DFT results

rhombohedral ZrTaC2 (R-3m, #166), Ti on the Ta site, 1 out of 7 by PET-MAD-S 1.6 (machine-learned potential) → energy of substitution -0.66 eV
monoclinic AlGaO3 (100) surface (C2/m, #12), slab thickness = 5.9 Å by PBE → E_vac − E_VBM 7.15 eV
η-AuSn4 (001) surface (Ccce, #68), slab thickness = 13.0 Å by PBEsol → surface energy σ 0.61 J/m²
rhombohedral Ni2AuAlSb2 (R3m, #160) by PBEsol → average DOS within approximately ±0.4 eV of the Fermi level 0.408 states/eV per atom
2H-tantalum disulphide by rSCAN → calculated energy gap 0.00 eV
monoclinic ordered Mg0.8Zn0.2O (C2/m, #12) by PBEsol → unit cell dimension a 9.900 Å, unit cell dimension b 2.989 Å, lattice parameter c 7.312 Å
zinc blende iron mononitride (110) surface, slab thickness = 6.0 Å by PBE (remark: doubtful) → surface energy σ 1.38 J/m²
monoclinic SrHfRu4Si4 (C2/m, #12) by PET-MAD-S 1.6 (machine-learned potential) → ΔH_f -0.70 eV atom⁻¹
rhombohedral LaSc2RuO6 (R3, #146), Al on the Ru site, 1 out of 4 by PBEsol → unit cell dimension a 5.420 Å, lattice parameter c 14.44 Å, average distance from the dopant site to its 6 nearest neighbors 1.969 Å, volumetric strain based on volume per atom -0.916 %
monoclinic InGa2N3 (Cm, #8), neutral Cu interstitial, 24-atom supercell, referenced to the pure elements by PBE (remark: doubtful: it includes the strain energy of another functional's geometry) → ΔE_f 4.59 eV
orthorhombic ordered Ga0.2Al0.8As (100) surface (Imm2, #44), slab thickness = 6.0 Å by MACE-MPA-0 (machine-learned potential) → surface energy σ 0.64 J/m²
monoclinic RbBSe3 (001) surface (P21/c, #14), slab thickness = 11.9 Å by PBEsol → E_vac − E_VBM 4.70 eV
PbSnSeTe (R3m), (11-20) surface, 8.8 Å film by LDA (remark: doubtful: it includes the strain energy of another functional's geometry) → surface energy σ 0.40 J/m²
SeS5 (C2) by HSE06@PBE → calculated energy gap 2.39 eV
rhombohedral PbCdTe2 (11-20) surface (R-3m, #166), slab thickness = 8.8 Å by PBEsol → E_vac − E_VBM 4.74 eV
orthorhombic K4HfCS6 (010) surface (Imm2, #44), slab thickness = 5.7 Å by LDA → EA 2.15 eV